DFT results

compound & symmetry & system & theory & mean outward shift of the defect site's first shell of neighbours [Å] & largest shift of a host atom [Å] \\
\hline
Cd$_6$HgS$_5$Se$_2$ & R3m & neutral S vacancy (V$_\text{S}$) (site 5 of 5), 42-atom supercell & hybrid DFT (HSE06) & -0.230 & 0.630 \\